We ran r2SCAN+U on orthorhombic CsCoCl3·2H2O [Pcca] and found that its square root of the a-axis mean-square displacement of Cs at 298 K is 0.179 Å, its rms displacement of Cs along the b axis at 298 K is 0.170 Å, its root mean square atomic displacement (Cs, ∥ c, 298 K) is 0.190 Å, its square root of the a-axis mean-square displacement of Co at 298 K is 0.120 Å, its rms displacement of Co along the b axis at 298 K is 0.136 Å and its root mean square atomic displacement (Co, ∥ c, 298 K) is 0.130 Å.
When rhombohedral AgFe3H6O14S2 [R-3m] is calculated with r2SCAN+U, the root mean square atomic displacement (Ag, ∥ c, 298 K) is 0.108 Å, the Ag RMS displacement ⊥ c at 298 K is 0.215 Å, the root mean square atomic displacement (Fe, ∥ c, 298 K) is 0.091 Å, the Fe RMS displacement ⊥ c at 298 K is 0.077 Å, the root mean square atomic displacement (H, ∥ c, 298 K) is 0.182 Å and the H RMS displacement ⊥ c at 298 K is 0.144 Å.